Simulation summary

Formula & Space group & Case & Method & Conduction band minimum below the vacuum level [eV] \\
\hline
ordered Cd0.5Hg0.5Te (11-20) surface & No. 156 & 9.2 Å thick film & HSE03 & 3.90 \\